With PBE0-D3(BJ)/SMD//B3LYP-D4 with no outer waters, we obtain for the binding of the CH2N5⁻ anion to [Fe(H2O)6]²⁺ yielding [Fe(CH2N5)(H2O)5]⁺ + H2O in water (ligand, in any protonation state: 5-aminotetrazolate) (remark: the same calculation in ωB97M-V/SMD missed its lab check; the method's mean absolute error on like measurements is 8.8 log units) a log K for binding at 25 °C of 5.4. Calculations on the reaction of [Fe(H2O)6]²⁺ with NH3 in water to give [Fe(NH3)(H2O)5]²⁺ and H2O with ωB97M-V/C-PCM//B3LYP-D4 with no outer waters (remark: the same calculation in ωB97M-V/SMD missed its lab check) yield a log K for binding at 25 °C of 4.9. Calculations on the aqueous equilibrium [Y(H2O)8]³⁺ + C2O4²⁻ ⇌ [Y(C2O4)(H2O)7]⁺ + H2O (ligand, in any protonation state: oxalate) with ωB97M-V/SMD//B3LYP-D4 with no outer waters (remark: this method missed its lab check; the method's mean absolute error on like measurements is 8.1 log units) yield a log K for binding at 25 °C of 12.8 and a ΔrG° at 25 °C of -73.0 kJ mol⁻¹. Calculations on the reaction [Cd(H2O)7]²⁺ + HPO4²⁻ ⇌ [Cd(HPO4)(H2O)5] + 2 H2O in aqueous solution (ligand, in any protonation state: phosphate) with ωB97M-V/C-PCM//B3LYP-D4 with no outer waters (remark: the same calculation in ωB97M-V/SMD missed its lab check) yield a log K for binding at 25 °C of 18.7. Calculations on the aqueous-phase ligand substitution [Cd(H2O)7]²⁺ + HO2⁻ → [Cd(HO2)(H2O)5]⁺ + 2 H2O (ligand, in any protonation state: peroxide) with PBE0-D3(BJ)/SMD//B3LYP-D4 with 12 explicit outer waters (remark: the same calculation in ωB97M-V/SMD missed its lab check; the method's mean absolute error on like measurements is 2.2 log units) yield a log K for binding at 25 °C of 5.6. Calculations on the substitution of C2H2N3⁻ for H2O in aqueous [Cr(H2O)6]³⁺ to form [Cr(C2H3N3)(OH)(H2O)4]²⁺ (ligand, in any protonation state: 1,2,4-triazole) with ωB97M-V/C-PCM//B3LYP-D4 with no outer waters (remark: the same calculation in ωB97M-V/SMD missed its lab check) yield a log K for binding at 25 °C of 31.0. Calculations on the aqueous equilibrium [AgCl2]⁻ + Cl⁻ + H2O ⇌ [AgCl3(H2O)]²⁻ with ωB97M-V/SMD//B3LYP-D4 with 12 explicit outer waters (remark: this method missed its lab check; the method's mean absolute error on like measurements is 1.8 log units) yield a log K for binding at 25 °C of -1.9 and a ΔrG° at 25 °C of 10.9 kJ mol⁻¹. Calculations on the aqueous equilibrium [Hf(H2O)8]⁴⁺ + Cl⁻ ⇌ [HfCl(H2O)7]³⁺ + H2O with ωB97M-V/SMD//B3LYP-D4 with no outer waters (remark: this method missed its lab check; the method's mean absolute error on like measurements is 8.1 log units) yield a log K for binding at 25 °C of 7.9 and a ΔrG° at 25 °C of -45.0 kJ mol⁻¹. Calculations on the reaction of [Ga(H2O)6]³⁺ with NH2OH in water to yield [Ga(NH2OH)(H2O)5]³⁺ and H2O (ligand, in any protonation state: hydroxylamine) with PBE0-D3(BJ)/SMD//B3LYP-D4 with no outer waters (remark: the same calculation in ωB97M-V/SMD missed its lab check; the method's mean absolute error on like measurements is 8.8 log units) yield a log K for binding at 25 °C of 6.3. Calculations on [Ga(H2O)6]³⁺(aq) + C2H4NO2⁻(aq) ⇌ [Ga(C2H4NO2)(H2O)4]²⁺(aq) + 2 H2O (ligand, in any protonation state: acetohydroxamate) with LC-ωPBE-D3(BJ)/SMD//B3LYP-D4 with no outer waters (remark: the same calculation in ωB97M-V/SMD missed its lab check; the method's mean absolute error on like measurements is 8.8 log units) yield a log K for binding at 25 °C of 27.4. Calculations on the aqueous equilibrium [Co(H2O)6]³⁺ + SO4²⁻ ⇌ [Co(SO4)(H2O)5]⁺ + H2O (ligand, in any protonation state: sulfate) with r2SCAN-D4/SMD//B3LYP-D4 with 12 explicit outer waters (remark: the same calculation in ωB97M-V/SMD missed its lab check; the method's mean absolute error on like measurements is 1.9 log units) yield a log K for binding at 25 °C of 8.7. With LC-ωPBE-D3(BJ)/SMD//B3LYP-D4 with no outer waters, we obtain for the reaction [Sn(NH3)2(H2O)2]²⁺ + NH3 ⇌ [Sn(NH3)3(H2O)2]²⁺ in aqueous solution (remark: the same calculation in ωB97M-V/SMD missed its lab check; the method's mean absolute error on like measurements is 8.8 log units) a log K for binding at 25 °C of 3.9. With DLPNO-CCSD(T)/CBS//B3LYP-D4 plus ωB97M-V/SMD solvation with no outer waters, we obtain for the complex formation equilibrium [Ga(H2O)6]³⁺ + C4H5NO4²⁻ ⇄ [Ga(C4H5NO4)(H2O)3]⁺ + 3 H2O in aqueous medium (ligand, in any protonation state: L-aspartate) (remark: the same calculation in ωB97M-V/SMD missed its lab check; the method's mean absolute error on like measurements is 9.5 log units) a log K for binding at 25 °C of 37.2. Calculations on the aqueous-phase ligand substitution [Cd(H2O)7]²⁺ + H2PO4⁻ → [Cd(H2PO4)(H2O)5]⁺ + 2 H2O (ligand, in any protonation state: phosphate) with ωB97M-V/C-PCM//B3LYP-D4 with no outer waters (remark: the same calculation in ωB97M-V/SMD missed its lab check) yield a log K for binding at 25 °C of 8.5. Calculations on the substitution of H2PO4⁻ for H2O in aqueous [Co(H2O)6]³⁺ to form [Co(H2PO4)(H2O)5]²⁺ (ligand, in any protonation state: phosphate) with LC-ωPBE-D3(BJ)/SMD//B3LYP-D4 with no outer waters (remark: the same calculation in ωB97M-V/SMD missed its lab check; the method's mean absolute error on like measurements is 8.8 log units) yield a log K for binding at 25 °C of 12.5. With ωB97M-V/SMD//B3LYP-D4 with 12 explicit outer waters, we obtain for the reaction [FeCl(H2O)5]⁺ + Cl⁻ ⇌ [FeCl2(H2O)4] + H2O in aqueous solution (remark: this method missed its lab check; the method's mean absolute error on like measurements is 1.8 log units) a log K for binding at 25 °C of 0.5 and a ΔrG° at 25 °C of -2.6 kJ mol⁻¹. Calculations on the aqueous equilibrium [ZrF6]²⁻ + F⁻ ⇌ [ZrF7]³⁻ with PBE0-D3(BJ)/SMD//B3LYP-D4 with 12 explicit outer waters (remark: the same calculation in ωB97M-V/SMD missed its lab check; the method's mean absolute error on like measurements is 2.2 log units) yield a log K for binding at 25 °C of -6.7. Calculations on [Ru(H2O)6]³⁺(aq) + C5H8NO2⁻(aq) ⇌ [Ru(C5H8NO2)(H2O)4]²⁺(aq) + 2 H2O (ligand, in any protonation state: L-prolinate) with r2SCAN-D4/SMD//B3LYP-D4 with no outer waters (remark: the same calculation in ωB97M-V/SMD missed its lab check; the method's mean absolute error on like measurements is 8.8 log units) yield a log K for binding at 25 °C of 31.1. With DLPNO-CCSD(T)/CBS//B3LYP-D4 plus ωB97M-V/SMD solvation with no outer waters, we obtain for the reaction of [In(NH3)5(H2O)]³⁺ with NH3 in water to yield [In(NH3)6]³⁺ and H2O (remark: the same calculation in ωB97M-V/SMD missed its lab check; the method's mean absolute error on like measurements is 9.5 log units) a log K for binding at 25 °C of 4.4. With ωB97M-V/C-PCM//B3LYP-D4 with no outer waters, we obtain for [Ga(H2O)6]³⁺(aq) + C3H6NO2⁻(aq) ⇌ [Ga(C3H6NO2)(H2O)4]²⁺(aq) + 2 H2O (ligand, in any protonation state: L-alaninate) (remark: the same calculation in ωB97M-V/SMD missed its lab check) a log K for binding at 25 °C of 30.5. Calculations on the aqueous equilibrium [GaCl4]⁻ + Cl⁻ ⇌ [GaCl5]²⁻ with r2SCAN-D4/SMD//B3LYP-D4 with no outer waters (remark: the same calculation in ωB97M-V/SMD missed its lab check; the method's mean absolute error on like measurements is 8.8 log units) yield a log K for binding at 25 °C of -7.3. With ωB97M-V/SMD//B3LYP-D4 with 12 explicit outer waters, we obtain for the aqueous-phase conversion of [Ru(H2O)6]³⁺ to [Ru(C2H8N2)(H2O)4]³⁺ by uptake of neutral C2H8N2 and loss of 2 H2O (ligand, in any protonation state: ethylenediamine) (remark: this method missed its lab check; the method's mean absolute error on like measurements is 1.8 log units; a structure keeps a stray imaginary mode) a log K for binding at 25 °C of 21.8 and a ΔrG° at 25 °C of -124.3 kJ mol⁻¹. Calculations on the formation of [ZrF2(H2O)6]²⁺ from [ZrF(H2O)7]³⁺ and F⁻ in aqueous solution with release of H2O with PBE0-D3(BJ)/SMD//B3LYP-D4 with no outer waters (remark: the same calculation in ωB97M-V/SMD missed its lab check; the method's mean absolute error on like measurements is 8.8 log units) yield a log K for binding at 25 °C of 27.3. With ωB97M-V/SMD//B3LYP-D4 with 12 explicit outer waters, we obtain for the aqueous equilibrium [Mn(H2O)6]²⁺ + NO3⁻ ⇌ [Mn(NO3)(H2O)5]⁺ + H2O (ligand, in any protonation state: nitrate) (remark: this method missed its lab check; the method's mean absolute error on like measurements is 1.8 log units) a log K for binding at 25 °C of -0.1 and a ΔrG° at 25 °C of 0.8 kJ mol⁻¹.